{"compound": "Co₅O₈", "space_group": "No. 36", "method": "r²SCAN+U", "calculated least direct gap [eV]": 0.86}
{"compound": "MgBa₃ON₂", "space_group": "No. 123", "method": "DFT-HSE06", "calculated least direct gap [eV]": 0.91}